WTiCO (R3m) | RPBE | mean atomic volume: 11.0 Å³/atom